First-principles data

## isolated Ru adatom on strained Cu(100) (in-plane ε_xx = ε_yy = −3%)
r2SCAN+rVV10 results
distance to the nearest Cu atom (at its lowest site): 2.45 Å
height above the clean surface's outermost atom (at its lowest site): 1.72 Å
Bader charge (at its lowest site): -0.01 e
magnitude of its Hirshfeld spin moment (at its lowest site): 2.26 μB

## a single Ru adatom on one layer of pseudomorphic Cu on Rh(111)
GGA-PBEsol results
remark: the adatom is metastable, as it's lower once it enters or rearranges the surface; it's partly embedded in the top layer; functionals disagree on its spin; the added element's arrangement is assumed
distance to the nearest Cu atom (at its lowest site): 2.28 Å
height above the clean surface's outermost atom (at its lowest site): 0.11 Å
Bader charge (at its lowest site): 0.01 e
magnitude of its Hirshfeld spin moment (at its lowest site): 0.00 μB

## single Ir adatom on a pseudomorphic Cu overlayer two atomic layers thick on Ir(111)
r2SCAN+rVV10 results
remark: the added element's arrangement is assumed
distance to the nearest Cu atom (at the easiest hop's saddle): 2.35 Å
height above the clean surface's outermost atom (at the easiest hop's saddle): 1.52 Å
Bader charge (at the easiest hop's saddle): -0.46 e
magnitude of its Hirshfeld spin moment (at the easiest hop's saddle): 1.02 μB

## single Co adatom on a pseudomorphic Cu overlayer two atomic layers thick on Co(0001)
RPBE results
remark: the added element's arrangement is assumed
distance to the nearest Cu atom (at its lowest site): 2.41 Å
height above the clean surface's outermost atom (at its lowest site): 1.88 Å
Bader charge (at its lowest site): 0.19 e
magnitude of its Hirshfeld spin moment (at its lowest site): 2.04 μB
energy in the hcp hollow less that in the fcc hollow: 0.005 eV